Compound & Symmetry & System & experimental value & Theory & Remark & Result \\
\hline
vacancy-ordered double perovskite cesium platinum iodide & - & Ga-for-Pt substitution (Ga_Pt), 1-in-4 replacement & - & r²SCAN+rVV10 & doubtful & total magnetic moment per cell 0.498 μ_B; maximum spin magnetic moment on a single atom 0.031 μ_B \\
SSe3W2 & #10 & freestanding sheet, 1L & - & PBE0@PBE & doubtful & VBM depth below vacuum 5.96 eV \\
hcp titanium & - & - & a = 2.95, c = 4.684 Å (hcp, 298 K, average of several determinations) & PBEsol & - & cell length a 2.899 angstrom; unit-cell parameter c 4.597 angstrom \\
lithium tin arsenide LiSn2As2 & #166 & (11-20) facet, film thickness 8.0 Å & - & PBEsol & - & surface energy per unit area 0.63 J/m2 \\
alpha-tellurium dioxide & #92 & - & optical gap 3.5 eV & r2SCAN & - & computed largest energy gap near the Fermi level 3.408 eV; computed occupied-unoccupied gap 3.408 eV \\
Hf4Zr4SiCN6 & P2/m & - & - & PBEsol & - & DOS within ~0.4 eV of EF 0.315 states/eV per atom \\
C2HfN3Zr4 & #8 & B-for-C substitution (B_C) (next to 2 Hf and 4 Zr), 1-in-6 replacement & - & r2SCAN & - & substitutional energy 1.01 eV \\
Ga2SbP & P-4m2 & - & - & PBEsol & - & K0 65 GPa \\